First-principles data

compound  symmetry  system  method  remark  result  observed
SiO2 (silica)  P1, #1  neutral Fe(i) center, supercell size: 48 atoms  DD-PBE0  doubtful  calculated max. energy gap near E_F 4.636 eV  undoped SiO2 (quartz, P3121): band gap 9.0 eV (approximate)
BeAg2GeSe4  I-4, #82  Br(Se) center, 1 in every 16 substituted  RS-DDH  -  calculated max. energy gap near E_F 0.744 eV; calculated HOMO-LUMO gap 0.744 eV; net spin magnetisation per cell 1 μB; maximum spin magnetic moment on a single atom 0.218 μB  -
Ti2Sn2SSe7  P3m1, #156  neutral S(Se) center (site 7 of 7), supercell size: 36 atoms  HSEsol  -  calculated max. energy gap near E_F 0.505 eV; calculated HOMO-LUMO gap 0.505 eV  -
SrSn2Te3  C2/m, #12  -  r²SCAN+SOC  -  calculated max. energy gap near E_F 0.725 eV; calculated HOMO-LUMO gap 0.725 eV  -
Ag8SF6  R-3, #148  -  HSE  -  calculated max. energy gap near E_F 1.112 eV; calculated HOMO-LUMO gap 1.112 eV  -
GeSi7  Cm  Mg substituting for Si (site 3 of 7), 3.57% Mg  GGA-PBEsol  -  calculated max. energy gap near E_F 0.280 eV; calculated HOMO-LUMO gap 0.000 eV  -
CdZnGeO4  Cm  neutral Ge vacancy (6-fold site), 28-atom cell  HSE  doubtful  calculated max. energy gap near E_F 1.154 eV  -
InGa3PAs3  R3m, #160  -  DD-RSH-CAM  -  calculated max. energy gap near E_F 0.858 eV; calculated HOMO-LUMO gap 0.858 eV  -